First-principles data

At the PET-MAD-S 1.6 (machine-learned potential) level, ordered Hf₀.₂₅Zr₀.₇₅O₂ [Amm2, No. 38] (under biaxial strain of +3% in the (001) plane) shows an E(ε) − E(0) of 34.46 meV atom⁻¹ and a half-trace of the in-plane stress tensor (compression negative) of 15.63 GPa. At the CHGNet 0.3.0 (machine-learned potential) level, W₄Mo₃N₇ [P6̄m2, No. 187] (under biaxial strain of +2.4% in the (112̄0) plane) shows an E(ε) − E(0) of 13.66 meV atom⁻¹ and a half-trace of the in-plane stress tensor (compression negative) of 8.015 GPa. According to PW91, chalcopyrite CuGaTe2 [I-42d] (+1.6% biaxial strain in the (001) plane, other dimensions held) has an E(ε) − E(0) of 5.215 meV atom⁻¹ and a half-trace of the in-plane stress tensor (compression negative) of 1.686 GPa. According to PBE, ordered Mg₀.₅Zn₀.₅O [P4̄m2, No. 115] (+2.4% biaxial strain parallel to (100), zero out-of-plane strain) has an E(ε) − E(0) of 11.42 meV atom⁻¹ and a half-trace of the in-plane stress tensor (compression negative) of 6.181 GPa. At the PET-OMAD-S+D3(BJ) (machine-learned potential) level, ordered Ga₀.₇₅Al₀.₂₅N [P3m1, No. 156] (-1.5% [0001] uniaxial strain) shows an E(ε) − E(0) of 2.645 meV atom⁻¹ and a uniaxial stress (+ tensile, − compressive) of -5.150 GPa. At the PET-OMat-S (machine-learned potential) level, HfZr2N3 [C2/m] (+4.5% shear strain between [100] and [010]) shows an E(ε) − E(0) of 10.01 meV atom⁻¹ and a shear component of the stress tensor of 6.040 GPa. According to PBE, HfSiC2 [P3m1] (+2.25% shear strain between [1-100] and [0001]) has an E(ε) − E(0) of 0.363 meV atom⁻¹ and a shear component of the stress tensor of 0.402 GPa. According to PET-OMat-S (machine-learned potential), Ag₂ZnGeS₄ [I4̄, No. 82] (under biaxial strain of -0.75% in the (001) plane) has an E(ε) − E(0) of 0.498 meV atom⁻¹ and a half-trace of the in-plane stress tensor (compression negative) of -0.466 GPa. According to r2SCAN, rock salt magnesium selenide (+1.5% [110] uniaxial strain, lateral dimensions fixed) has an E(ε) − E(0) of 1.801 meV atom⁻¹ and a uniaxial stress (+ tensile, − compressive) of 1.846 GPa. According to PBEsol, ordered Mg₀.₆Zn₀.₄O [C2/m, No. 12] (+1.5% [001] uniaxial strain) has an E(ε) − E(0) of 1.801 meV atom⁻¹ and a uniaxial stress (+ tensile, − compressive) of 4.296 GPa. At the PBE level, YInAl₂O₆ [R32, No. 155] (-3% biaxial strain parallel to (0001), zero out-of-plane strain) shows an E(ε) − E(0) of 32.58 meV atom⁻¹ and a half-trace of the in-plane stress tensor (compression negative) of -17.68 GPa. At the PET-MAD-S 1.6 (machine-learned potential) level, Hf₃AuZn₂ [P3̄m1, No. 164] (+3% [0001] uniaxial strain, lateral dimensions fixed) shows an E(ε) − E(0) of 7.970 meV atom⁻¹ and a uniaxial stress (+ tensile, − compressive) of 4.451 GPa. At the PET-OMAD-S (machine-learned potential) level, ordered Mg₀.₅Cd₀.₅Te [P4/mmm, No. 123] (-1.5% [001] uniaxial strain, lateral dimensions fixed) shows an E(ε) − E(0) of 2.161 meV atom⁻¹ and a uniaxial stress (+ tensile, − compressive) of -1.811 GPa. At the PBE level, ordered PbZr₀.₅Ti₀.₅O₃ [Amm2, No. 38] (under biaxial strain of -0.75% in the (001) plane) shows an E(ε) − E(0) of 0.253 meV atom⁻¹ and a half-trace of the in-plane stress tensor (compression negative) of -0.438 GPa. At the PET-OMAD-S (machine-learned potential) level, ZrMoN2 [P-6m2] (-0.5% biaxial strain in the (0001) plane) shows an E(ε) − E(0) of 1.036 meV atom⁻¹ and a half-trace of the in-plane stress tensor (compression negative) of -2.682 GPa. At the PBE level, ordered Sc₀.₈Al₀.₂N [I4/mmm, No. 139] (+2% [100] uniaxial strain) shows an E(ε) − E(0) of 4.787 meV atom⁻¹ and a uniaxial stress (+ tensile, − compressive) of 7.131 GPa. At the r2SCAN+D3(BJ) level, TaCl2I2 [Immm] (+4.5% shear strain between [010] and [100]) shows an E(ε) − E(0) of 1.455 meV atom⁻¹ and a shear component of the stress tensor of 0.335 GPa. At the MACE-MPA-0 (machine-learned potential) level, tetragonal yttrium dicarbide [I4/mmm, No. 139] (under biaxial strain of +3% in the (100) plane) shows an E(ε) − E(0) of 22.37 meV atom⁻¹ and a half-trace of the in-plane stress tensor (compression negative) of 7.981 GPa. At the PET-OMat-S (machine-learned potential) level, HfTi₂N₂O [I4mm, No. 107] (-4.5% biaxial strain parallel to (001), zero out-of-plane strain) shows an E(ε) − E(0) of 98.53 meV atom⁻¹ and a half-trace of the in-plane stress tensor (compression negative) of -37.94 GPa. At the MACE-MPA-0 (machine-learned potential) level, Na₃AlCSe [Ima2, No. 46] (under biaxial strain of -1% in the (001) plane) shows an E(ε) − E(0) of 0.755 meV atom⁻¹ and a half-trace of the in-plane stress tensor (compression negative) of -0.607 GPa. At the r2SCAN level, Hf2ZrVO8 [Cmmm] (-3.6% biaxial strain in the (001) plane, other dimensions held) (remark: doubtful) shows an E(ε) − E(0) of 53.86 meV atom⁻¹. At the SevenNet-l3i5+D3(BJ) (machine-learned potential) level, Bi₅SbSe₄Te₅ [Cm, No. 8] (under biaxial strain of +1.2% in the (001) plane) shows an E(ε) − E(0) of 1.362 meV atom⁻¹ and a half-trace of the in-plane stress tensor (compression negative) of 0.583 GPa. At the PET-MAD-S 1.6 (machine-learned potential) level, zinc silicon nitride (ZnSiN₂) [P3m1, No. 156] (+3% biaxial strain parallel to (112̄0), zero out-of-plane strain) shows an E(ε) − E(0) of 24.32 meV atom⁻¹ and a half-trace of the in-plane stress tensor (compression negative) of 11.44 GPa. According to r2SCAN, aluminum nitride (AlN) [Fm3̄m, No. 225] (under biaxial strain of +0.8% in the (111) plane) has an E(ε) − E(0) of 2.378 meV atom⁻¹ and a half-trace of the in-plane stress tensor (compression negative) of 5.986 GPa. At the SevenNet-0 (machine-learned potential) level, CoCuZn4Hg4 [Cmm2] (-1.2% uniaxial strain along [100]) shows an E(ε) − E(0) of 0.520 meV atom⁻¹ and a uniaxial stress (+ tensile, − compressive) of -0.690 GPa. At the PBEsol level, RhPt [R3̄m, No. 166] (under biaxial strain of +1.6% in the (0001) plane) (remark: doubtful) shows an E(ε) − E(0) of 10.39 meV atom⁻¹. According to PET-OMAD-S (machine-learned potential), ordered Sn₀.₂₅Si₀.₇₅ [R3m, No. 160] (+1% [112̄0] uniaxial strain) has an E(ε) − E(0) of 0.627 meV atom⁻¹ and a uniaxial stress (+ tensile, − compressive) of 0.891 GPa. At the PET-OMat-S (machine-learned potential) level, Y₂Sc₃N₅ [R3̄m, No. 166] (under biaxial strain of -3% in the (0001) plane) shows an E(ε) − E(0) of 31.13 meV atom⁻¹ and a half-trace of the in-plane stress tensor (compression negative) of -13.58 GPa. According to GFN1-xTB (tight binding), 2H-silicon carbide [P6₃mc, No. 186] (shear strain of +3.38% between the [0001] and [11̄00] directions) has an E(ε) − E(0) of 4.327 meV atom⁻¹ and a shear component of the stress tensor of 3.619 GPa. According to MACE-MPA-0 (machine-learned potential), Ti₂PdZn [P4/mmm, No. 123] (+2% biaxial strain parallel to (001), zero out-of-plane strain) has an E(ε) − E(0) of 9.507 meV atom⁻¹ and a half-trace of the in-plane stress tensor (compression negative) of 4.591 GPa. According to PET-OMat-S (machine-learned potential), Pt3NiSi4 [Pm] (-2% biaxial strain in the (010) plane) has an E(ε) − E(0) of 7.248 meV atom⁻¹ and a half-trace of the in-plane stress tensor (compression negative) of -3.995 GPa. According to Vashishta (force field), orthorhombic tridymite (silica) [C222₁, No. 20] (shear strain of +2.25% between the [001] and [010] directions) has an E(ε) − E(0) of -2.969 meV atom⁻¹ and a shear component of the stress tensor of 1.162 GPa.